Simulation summary

At the optB88-vdW level, YMoB<sub>4</sub> [P6/mmm] shows a calculated band gap of 0.00 eV. In the lab, YMoB4 (Pbam) shows a band gap of 0.28 eV (resistivity vs temperature).